formula & symmetry & case & method & result & measured \\
\hline
GaAlO3 & P1 & - & DFT-PBEsol & cell length a 2.984 Å; unit-cell parameter b 5.738 Å; c 6.201 Å & - \\
defect chalcopyrite CdIn$_{2}$Se$_{4}$ & - & - & DFT-PBE & cell length a 6.004 Å; c 11.79 Å; mass density 5.138 g/cm^3; mean nearest-neighbor separation 2.646 Å; mean interatomic distance between indium and its 4 nearest neighbouring atoms 2.639 Å & a = 5.81, c = 11.62 Å (β), density = 5.54 g/cm³ (β) \\
Sn$_{2}$S$_{3}$Te & R$\bar{3}$m & point defect As$_\text{S}$, substituted fraction x = 1/12 & DFT-PBEsol & cell length a 7.714 Å; c 17.48 Å; average distance from the impurity site to the 3 nearest atoms 2.748 Å; relative variation of the volume per atom 0.902 % & - \\
MoVS$_{4}$ & P$\bar{6}$m2 & point defect As$_\text{S}$ (next to 3 V), substituted fraction x = 1/16 & PBE+D3(BJ) & cell length a 3.147 Å; c 11.78 Å; average distance from the impurity site to the 3 nearest atoms 2.502 Å; relative variation of the volume per atom -0.162 % & - \\
rhombohedral Ni$_{3}$C & - & - & DFT-PBEsol & cell length a 4.530 Å; c 12.80 Å; mass density 8.236 g/cm^3; mean nearest-neighbor separation 1.861 Å; mean interatomic distance between nickel and its 2 nearest neighbouring atoms 1.861 Å & a = 4.553, c = 12.92 Å; Ni3C (trigonal, R-3c): density = 7.957 g/cm³ \\
ZrSnSe$_{4}$ & P$\bar{3}$m1 & point defect Ti$_\text{Sn}$, substituted fraction x = 1/4 & r2SCAN+D3(BJ) & cell length a 3.783 Å; c 12.31 Å; average distance from the impurity site to the 6 nearest atoms 2.604 Å; relative variation of the volume per atom -1.782 % & - \\
HfZrSe4 & P-3m1 & - & PBE+D3(BJ) & cell length a 3.728 Å; c 12.12 Å & - \\
InAl$_{3}$O$_{6}$ & R3 & point defect Zr$_\text{Al}$ (site 1 of 3), substituted fraction x = 1/12 & DFT-PBEsol & cell length a 5.039 Å; c 13.42 Å; average distance from the impurity site to the 6 nearest atoms 2.078 Å; relative variation of the volume per atom 3.904 % & - \\